{"compound": "RuB", "space_group": "I41md", "method": "PET-OMat-S (machine-learned potential)", "structural energy difference relative to the P-6m2 form [meV atom⁻¹]": 64.17}
{"compound": "ZrTiN2", "space_group": "R-3m", "method": "RPA@r2SCAN", "structural energy difference relative to the P-6m2 form [meV atom⁻¹]": -98.11}
{"compound": "HfTe", "space_group": "I41md", "method": "optB88-vdW", "structural energy difference relative to the P-6m2 form [meV atom⁻¹]": 26.43}